formula; space group; case; functional; remark; out-of-plane strain ε_⊥ for the (11-20) orientation [%]
rhombohedral CuAl3; No. 166; +1.5% biaxial strain in the (11-20) plane; PBE; doubtful; -1.271
trigonal ordered Mg0.5Zn0.5O; No. 156; +2% biaxial strain in the (11-20) plane; PBEsol; -; -1.976
trigonal ordered Ge1.5Si1.5N4; No. 143; +3% biaxial strain in the (11-20) plane; PBEsol; -; -2.135
hexagonal PdCo5; No. 187; +1.2% biaxial strain in the (11-20) plane; PBE; -; -0.941
paraelectric LiNbO3; -; -1% biaxial strain in the (11-20) plane; PBE; -; 0.598
wurtzite InAs; -; +2.4% biaxial strain in the (11-20) plane; LDA; -; -1.708
hexagonal PdNiSi; No. 189; -1% biaxial strain in the (11-20) plane; PBE; -; 1.140
rhombohedral AgInAsI; No. 160; -1.5% biaxial strain in the (11-20) plane; LDA; -; 1.468
2H-CuInO2; No. 194; +0.8% biaxial strain in the (11-20) plane; PBE; -; -0.764
trigonal ordered W0.5Mo0.5N; No. 156; +0.75% biaxial strain in the (11-20) plane; PBE; -; -0.941
trigonal ordered In0.5Al0.5P; No. 156; -1% biaxial strain in the (11-20) plane; PBEsol; -; 0.776
rhombohedral ordered Ga0.5Al1.5O3; No. 146; -0.75% biaxial strain in the (11-20) plane; PBEsol; -; 0.483
corundum-type Ga2O3; -; -1% biaxial strain in the (11-20) plane; PBE; -; 0.782
rhombohedral Li16Nb2N8O; No. 148; -1.5% biaxial strain in the (11-20) plane; PBE; -; 0.935
hexagonal TiAl; No. 187; +1.6% biaxial strain in the (11-20) plane; PBE; -; -1.944
trigonal ordered Cd0.125Zn0.875S0.75Te0.25; No. 156; +0.5% biaxial strain in the (11-20) plane; PBEsol; -; -0.410